Simulation summary

According to r²SCAN, the (111) face of ErNiGeSi₂ (Cmmm) (no spin) has a surface formation energy of 1.39 J m-2.